When the reaction O-Si(OMe)3* + H2O → O-Si(OH)(OMe)2* + MeOH (co-reactant's ligand exchange; following O-H* + Si(OMe)4 → O-Si(OMe)3* + MeOH; the grafted Si is bonded to one O of the surface) on low-cristobalite SiO2(101) carrying 4.9 single (Q³) SiOH groups per 100 Å² (1.63 nm² cell) is calculated with r²SCAN+rVV10 (remark: not checked against measurements), the binding energy of the reactant to the surface (negative if bound) is -0.76 eV, the E_rxn (non-interacting reactants to non-interacting products) is 0.17 eV, the E(separated products) − E(separated reactants) at the best site found is 0.00 eV, the reaction energy ΔE from non-interacting reactants to adsorbed products, desorption not included is -0.52 eV and the gaseous product desorption energy is 0.69 eV.